{"formula": "non-crystalline Si3N4 with 4.3 surface NH2 and 4.3 surface NH per square nanometer", "case": "reaction N-H* + WCl5 → N-WCl4* + HCl at a full inhibitor layer of acetic acid (bound by AcOH + NH2* → C2H3O2* + NH3; 4.3 per nm²), less one molecule per cell,, 1.16 nm² cell", "xc": "r2SCAN+rVV10", "remark": "an unconfirmed saddle; one patch of a glass that a learned potential made; the slab has a lower form", "W–N distance of the forming or breaking bond in the activated complex [Å]": 1.97, "N–H distance of the forming or breaking bond in the activated complex [Å]": 1.50, "W–Cl distance of the forming or breaking bond in the activated complex [Å]": 2.67, "H–Cl distance of the forming or breaking bond in the activated complex [Å]": 1.44}
{"formula": "amorphous Al2O3 film surface with an areal OH density of 7.2/nm²", "case": "reaction [C6H6N]* + WCl5 → Cl* + [C6H6N]WCl4 at a full inhibitor layer of aniline (bound by aniline + OH* → C6H6N* + H2O; 4.5 per nm²), less one molecule per cell,, 1.11 nm² cell", "xc": "r2SCAN+rVV10", "remark": "one patch of a glass that a learned potential made; the slab has a lower form", "W–N distance of the forming or breaking bond in the activated complex [Å]": 3.04, "Cl–Al distance of the forming or breaking bond in the activated complex [Å]": 3.67, "W–Cl distance of the forming or breaking bond in the activated complex [Å]": 2.51, "N–Al distance of the forming or breaking bond in the activated complex [Å]": 1.87}